Simulation summary

When a freestanding sheet of Y2OBr2 [#12] (2 layers) is calculated with HISS+SOC, the computed minimum direct band gap is 0.615 eV.